First-principles data

(11-20) V2CS surface (R-3m), film 7.6 angstroms in thickness
functional: DFT-LDA
remark: doubtful: it includes the strain energy of another functional's geometry
surface energy: 2.66 J/m^2

Ga3Al3AsSb5 (P3m1), neutral Ga-on-Al antisite (site 3 of 3), 36-atom cell, from the pure elements
functional: r2SCAN meta-GGA
formation energy: 0.28 eV

Ga3RhSc4, (110)-oriented slab, thickness ~9 Å, Al replacing the outermost Ga atoms
functional: HSE12s
workfunction: 3.89 eV

Co7V (P-6m2), Fe on the Co site (site 2 of 3), 1 out of 21
functional: DFT (PBEsol)
remark: doubtful
DOS near EF (about ±0.4 eV): 1.124 states/eV per atom
degree of spin polarisation around EF: -22.65 %
total spin magnetic moment of the cell: 23.23 Bohr magnetons
largest atomic spin magnetic moment: 2.054 Bohr magnetons

NiIrZrHf (F-43m)
functional: SevenNet-l3i5 (machine-learned potential)
cell volume per atom: 17.2 Å³/atom

Sn3FeCa (I4mm)
functional: r2SCAN meta-GGA
magnetization M: 0.32 Bohr magnetons per atom

(001) Hf2Sc3N4 surface (C2/m), film 13.4 angstroms in thickness
functional: r2SCAN+SOC
workfunction: 3.71 eV

SnHfSi2O8 (Cmmm), neutral O vacancy (next to 2 Si), vs. pure elements, 24 atoms/cell
functional: MACE-MPA-0 (machine-learned potential)
formation energy: 5.68 eV

cubic diamond (carbon), substitutional Ga impurity, 1 out of 54
functional: PET-OMat-S+D3(BJ) (machine-learned potential)
substitutional energy: 7.91 eV

SnCd6O8 (Fm-3m), neutral interstitial H, supercell of 30 atoms
functional: HSE06 hybrid DFT
theoretical largest Eg near the Fermi energy: 1.086 eV
theoretical energy gap between occupied and unoccupied states: 0.000 eV

SnCaTeO6 (P312)
functional: MACE-MPA-0+D3(BJ) (machine-learned potential)
B0: 104 GPa

copper selenate (C2/c), neutral interstitial He, supercell of 36 atoms
functional: DFT (PBEsol)
remark: doubtful
theoretical largest Eg near the Fermi energy: 1.054 eV

Al4InP2Sb3 (Imm2)
functional: rSCAN
theoretical E_gap: 1.03 eV

AlAu5 (P-62m)
functional: r2SCAN meta-GGA
DOS near EF (about ±0.4 eV): 0.284 states/eV per atom

(10-10) SnCoF6 surface (R-3), film 6.0 angstroms in thickness
functional: HSE06 hybrid DFT
valence band maximum below the vacuum level: 8.94 eV

(100) NiCo4 surface (C2/m), film 10.6 angstroms in thickness
functional: MS0
workfunction: 4.58 eV